Q: What does r2SCAN give for a single H trapped at an O vacancy in amorphous In–Ga–O with an In:Ga cation ratio of 2:1 (q = -1, d(H–Ga) = 1.55 Å, d_min(H···O) = 2.56 Å) (remark: a learned potential made the glass; this method's wavenumbers just missed their lab check)?
A: The highest-frequency H vibrational mode (harmonic) is 1917 cm⁻¹ and the Bader charge on H is -0.42 e.

Q: What does r2SCAN give for a single H trapped at an O vacancy in amorphous Ga–Zn–O with an Ga:Zn cation ratio of 1:5 (H attached to Zn (1.63 Å) and a second Zn (1.67 Å), 2.76 Å from the closest O, charge state q = +1) (remark: a learned potential made the glass; this method's wavenumbers just missed their lab check)?
A: The highest-frequency H vibrational mode (harmonic) is 1529 cm⁻¹ and the Bader charge on H is -0.39 e.

Q: What does r2SCAN give for an O vacancy filled by one H in amorphous In-Ga-Zn oxide, In:Ga:Zn atomic ratio 1:3:2 (q = -1, H–Ga = 1.72 Å, H–In = 1.83 Å, nearest O at 2.65 Å from H) (remark: a learned potential made the glass; this method's wavenumbers just missed their lab check)?
A: The highest-frequency H vibrational mode (harmonic) is 1592 cm⁻¹ and the Bader charge on H is -0.45 e.

Task: estimate the r2SCAN result for interstitial hydrogen in amorphous indium gallium zinc oxide (In:Ga:Zn = 1:2:1) (q = -1, H–Ga = 1.58 Å, H–Zn = 2.03 Å, nearest O at 2.44 Å from H) (remark: a learned potential made the glass; this method's wavenumbers just missed their lab check).
Answer: highest-frequency H vibrational mode (harmonic) 1812 cm⁻¹ and Bader charge on H -0.41 e